Computed values

At the r2SCAN level, orthorhombic Ti3Sn (No. 63) shows a C11 of 179 GPa, a C12 of 82.4 GPa, a C13 of 78.1 GPa, a C22 of 200 GPa, a C23 of 64.3 GPa and a C33 of 224 GPa.